When tetragonal TaRuCoAl [P4mm, no. 99] (at 6 GPa) is calculated with MACE-MPA-0 (machine-learned potential), the volume is 13.6 Å³/atom.
We ran PBE+U on monoclinic Sr2MnAl3O8 [P21, no. 4] and found that its formation energy is -3.14 eV/atom.